Compound & Space group & Theory & Remark & Cd4SSe3–Hg4SSe3 mixing energy (Pm endmembers as reference) [meV/atom] \\
\hline
CdHg3SSe3 & Pm & WC & doubtful: it includes the strain energy of another functional's geometry & 1.738 \\